Simulation summary

## low-cristobalite SiO2(101) surface with 4.9 F per 100 Å², etch step (*O)2SiF2 + HF(g) + NH3(g) → (*O)SiF3 + *OH + NH3(g) (HF breaking the Si-O back bond, with NH3 as the proton's relay; once the site has reacted with 1 HF), 1.63 nm² supercell
HSE06-D3(BJ)//r2SCAN+rVV10 with a ωB97M-V cluster correction results
remark: not checked against measurements
simultaneous adsorption energy of both reactant molecules (below zero when bound): -0.97 eV
E_rxn (non-interacting products minus non-interacting reactants): -0.29 eV
ΔE (separated reactants → adsorbed products): -1.09 eV
desorption energy of the gas-phase product: 0.79 eV

## β-Si3N4(0001) with 6.0 NH2 and 6.0 NH per nm², etch step (*N)2(*NH)Si(OH) + H2O(g) + NH3(g) → (*N)(*NH)Si(OH)2 + *NH + NH3(g) (H2O breaking the Si-N back bond (to *N), with NH3 as the proton's relay), 1.50 nm² cell
HSE06-D3(BJ)//r2SCAN+rVV10 with a ωB97M-V cluster correction results
remark: not checked against measurements
simultaneous adsorption energy of both reactant molecules (below zero when bound): -0.87 eV
E_rxn (non-interacting products minus non-interacting reactants): 0.96 eV
ΔE (separated reactants → adsorbed products): 0.65 eV

## Si0.5Ge0.5(100)(2×1) with two H per dimer (one on each atom), etch step (*Si)2(*SiH)Ge(OH) + H2O(g) + H2O(g) → (*Si)2Ge(OH)2 + *SiH2 + H2O(g) (H2O breaking the Ge-Si dimer bond, with a second H2O as the proton's relay), Ge center, neighbors before reaction O (1.81 Å), Si (2.40 Å), Si (2.41 Å) and Si (2.46 Å), scission of the 2.46 Å bond, 1.22 nm² cell
HSE06-D3(BJ)//r2SCAN+rVV10 results
remark: not checked against measurements; one random arrangement of the alloy
simultaneous adsorption energy of both reactant molecules (below zero when bound): -0.90 eV
E_rxn (non-interacting products minus non-interacting reactants): -0.22 eV
ΔE (separated reactants → adsorbed products): -0.52 eV
desorption energy of the gas-phase product: 0.30 eV

## H-terminated Si(110) (one H per surface Si atom), etch step (*Si)(*SiH)Si(OH)2 + H2O(g) + NH3(g) → (*Si)Si(OH)3 + *SiH2 + NH3(g) (H2O breaking the Si-Si chain bond, with NH3 as the proton's relay; once the site has reacted with 1 H2O), 1.25 nm² supercell
RPBE//r2SCAN+rVV10 results
remark: not checked against measurements
simultaneous adsorption energy of both reactant molecules (below zero when bound): -0.43 eV

## dimerized Ge(100)-(2×1) with one terminal Ge-H bond per dimer atom, etch step (*Ge)2(*GeH)Ge(OH) + H2O(g) + NH3(g) → (*Ge)(*GeH)Ge(OH)2 + *GeH + NH3(g) (H2O breaking the Ge-Ge back bond, with NH3 as the proton's relay), 1.28 nm² supercell
HSE06-D3(BJ)//r2SCAN+rVV10 results
remark: not checked against measurements
simultaneous adsorption energy of both reactant molecules (below zero when bound): -1.04 eV
E_rxn (non-interacting products minus non-interacting reactants): 0.54 eV
ΔE (separated reactants → adsorbed products): 0.15 eV
desorption energy of the gas-phase product: 0.39 eV